{"compound": "monoclinic Pd3IrPt2Ge3", "space_group": "Pm", "system": "-1.5% (010) biaxial strain", "method": "DFT-PBE", "density of states within about 0.2 eV of the Fermi energy [states/eV per atom]": 0.295}
{"compound": "cubic EuBaHfTiO6", "space_group": "F-43m", "system": "-1% (001) biaxial strain", "method": "DFT-PBE", "crystal density [g/cc]": 7.652, "⟨dNN⟩ [Å]": 2.160, "minimum first-shell distance around O [Å]": 1.966, "distance from oxygen to the furthest atom in its first coordination sphere [Å]": 2.087, "out-of-plane strain normal to (001) [%]": 0.619}